Calculated properties

rev-vdW-DF2//r2SCAN+rVV10 gives the reaction Ru(EtCp)(NC4H4) → Ru(EtCp)* + NC4H4* (Ru(EtCp)(NC4H4) = (ethylcyclopentadienyl)(pyrrolyl)ruthenium) at a full inhibitor layer of acetylacetone (enol) (bound by Hacac → C5H7O2* + ½ H2; 2.5 per nm²) on bare Ru(0001) (1.57 nm² cell) (remark: not checked against measurements; an unconfirmed saddle; the inhibitors move aside, over an unknown barrier; the top may be a constrained point on the way into the layer) a ΔE‡ relative to the separated reactants of 1.08 eV, an activation barrier relative to the adsorbed state of 1.91 eV and a shift of the transition-state energy by the inhibitor, inhibited less uninhibited surface, each at its best site of 4.25 eV. DD-RSH-CAM gives Sb on Te's site in ZnTe (F-43m) (remark: spin-orbit coupling matters here, and is left out; not converged with the cell's size; a lower state may be missing; this method missed its lab check) an acceptor ionization energy (0/−1) of 0.65 eV and a (0/−1) CTL below the CBM of 2.16 eV. PBEsol on r2SCAN+rVV10 geometries predicts that a free-standing (111) film of 5 cation layers cut from polar orthorhombic (Pca21) ZrO2 (polar axis c, with 1 × (O added as a peroxide) on each face per 46 Å² cell) (remark: not checked against measurements; includes the effect of the field from its faces' net charge; it may have no barrier to the lower form; only metastable) has a surface excess energy per unit area relative to the parent crystal and gaseous O2 at 0 K, averaged over both sides of 1.369 J/m², an E_rel w.r.t. monoclinic P21/c bulk and O2(g) at 0 K of 443.3 meV per cation and an energy to add oxygen from O2 to the adsorbate-free film as peroxide, per added atom (negative if downhill) of 0.223 eV. r2SCAN+rVV10 predicts that an unsupported (110) nanosheet comprising 8 cationic layers of orthorhombic Pca21-Hf0.5Zr0.5O2 (clean slab, biaxial strain of +1.5%, polar axis along c, alternating Hf/Zr layers) (remark: not checked against measurements) has a bulk stress σxx at the same strain (x along the 5.14 Å in-plane cell edge, tension positive) of 6.43 GPa, a normal stress in the film plane at 90° to the 5.14 Å cell edge for bulk material under identical strain (compression negative) of 6.24 GPa, a magnitude of the in-plane shear stress along the 5.14 Å cell edge in the bulk crystal at the same strain of 0.02 GPa, a diagonal component of the surface stress tensor along the 5.14 Å cell edge (tension positive) of -2.52 N/m, a surface stress τ transverse to the 5.14 Å unit-cell edge (τ > 0 tensile) of 0.73 N/m and a magnitude of the shear component of the surface stress along the 5.14 Å axis of 0.01 N/m. ωB97M-V//ωB97X-D3(BJ) gives the gas-phase dissociation TaCl3(OEt) → TaCl2(OEt) + Cl (remark: not checked against measurements; spin-contaminated) a ΔE_diss(0 K) of 4.23 eV. r2SCAN+rVV10 gives In on Ge's site in free-standing monolayer GeSe (puckered) (remark: such values missed their lab check) a (+1/0) CTL above the VBM of 0.26 eV, a donor ionization energy (+1/0) of 1.35 eV, an ε(+1/0) − E_vac of -4.73 eV, an acceptor ionization energy (0/−1) of 0.75 eV, a (0/−1) CTL below the CBM of 0.86 eV and an ε(0/-1) − E_vac of -4.24 eV. ωB97X-D3(BJ) gives gaseous FeMe2 (name: dimethyliron) a Hirshfeld charge on Fe of 0.52 e, a stockholder (Hirshfeld) charge on each methyl ligand of -0.26 e, a Hirshfeld spin population on the Fe atom of 3.88 and a Hirshfeld spin density on each methyl ligand of 0.06. ωB97M-V/SMD//B3LYP-D4 predicts that the aqueous cleavage of the Si-C bond of SiF3-CH3 (a cluster model of a low-k organosilicate) by F⁻ with NH4⁺ (3 further explicit waters, etchant at 1 mol/L, its parts already together, associative path) (remark: this method missed its lab check) has a ΔG of the reactant complex vs. separated reactants (25 °C) of 21.6 kJ/mol, a G(TS1) − G(separated reactants) for Si–F formation at 25 °C of 26.5 kJ/mol, a Gibbs free energy of the first intermediate (adduct) relative to the separated reactants at 25 °C of -6.5 kJ/mol, a Gibbs free energy of TS2 (Si–O bond formation) relative to the separated reactants at 25 °C of 23.0 kJ/mol, a ΔG of the second intermediate vs. separated reactants (adduct, 25 °C) of 22.2 kJ/mol and a Gibbs energy of the third transition state relative to the separated reactants (Si-C breaks and H transfer, 25 °C) of 121.2 kJ/mol. r2SCAN+rVV10 gives the reaction PH3(g) → PH2* + H* (dissociative adsorption) at the two atoms of one dimer (bare Si and bare Si) on clean Si(001)-(2×1) with one top-layer Ga neighbour that is not bonded to the reaction site, at the nearest like site (in-plane supercell area 2.36 nm²) a ΔZPE of the transition state relative to the separated reactants of 0.00 eV and a ZPE correction to the reaction energy, separated reactants → product of 0.06 eV. ωB97X-D3(BJ) gives gaseous RuCp2 (name: bis(cyclopentadienyl)ruthenium) a distance from central Ru to ligand C of 2.167 angstrom and a Cp(centroid)–Ru–Cp(centroid) angle of 180 degrees. DFT-PBEsol predicts that the band of the Si-O stretch of OH bonded to Si (mixed with the motion of the slab's own bonds; the higher in wavenumber of 2 such; one mode per cell) at the reacting site before the step O-H* + SiMe3Cl → O-SiMe2Cl* + CH4 on SiO2 (amorphous, surface OH: 4.1 nm⁻²) (1.5 nm² per periodic cell) (remark: such values missed their lab check in r2SCAN+rVV10; one small patch, and a learned potential made the glass) has a band position (harmonic approximation) of 944 cm^-1. r2SCAN-D4//ωB97X-D3(BJ) gives formation of a rearranged OCH3⁺ ion via e⁻ + CH3OO → OCH3⁺ + O + 2e⁻ in the gas phase (parent molecule: methylperoxyl radical) (remark: not checked against measurements) an Eth (thermochemical, 0 K) of 10.11 eV. CCSD(T)//ωB97X-D3(BJ) predicts that gaseous SeH(SiH3) (name: hydrido(silyl)selenium) (remark: not checked against measurements; the ion is at best metastable) has an adiabatic electron affinity Eea of -0.30 eV and a VDE of the anion of 1.23 eV. HISS gives a Se atom occupying an O lattice site in monoclinic HfO2 (O site with 3 Hf ligands, mean bond length 2.08 Å, net spin moment 1 μB when the charge is +3 and 0 μB when it is +2) (remark: it has rearranged away from the named sites; one charge is never the lowest (negative U); such values missed their lab check) a vertical photoluminescence energy for electron capture at charge +3 of 3.67 eV and an optical ionization energy (vertical) for electron detrapping from charge +2 of 6.15 eV. r2SCAN+rVV10 predicts that a 5-layer stack of MoS2 in AbA BcB CaC AbA BaB stacking (sites lettered from the bottom, anions in capitals) (remark: not checked against measurements) has an E_VBM(Γ) − E_vac (top side) of -5.563 eV, a layer 1 character of the valence-band maximum (bottom layer = 1) of 1 %, a layer 2 character of the valence-band maximum (bottom layer = 1) of 12 %, a layer 3 character of the valence-band maximum (bottom layer = 1) of 35 %, a layer 4 character of the valence-band maximum (bottom layer = 1) of 41 % and a layer 5 character of the valence-band maximum (bottom layer = 1) of 11 %. LAK on r2SCAN geometries predicts that a Zn atom (neighbours O at 1.90, 1.99, 2.01 and 2.13 Å; H at 1.74 Å; nearest metal Zn at 2.96 Å; 1.74 Å from the defect) at interstitial H (charge 0; as H on metal; nearest metals Zn at 1.7 Å, Zn at 1.8 Å, Ga at 2.9 Å, Ga at 3.0 Å and In at 3.1 Å) in amorphous 1:4:1 indium-gallium-zinc oxide (remark: a learned potential made the glass; the structure isn't a minimum in HSE06; this form is never the stable one in HSE06) has a spin-up minus spin-down s-electron count in the atomic PAW sphere of -0.011 electrons, a spin-up minus spin-down p occupancy of the atom's PAW sphere of 0.005 electrons and a net spin of d character in the atom's projector augmented-wave sphere of 0.082 electrons.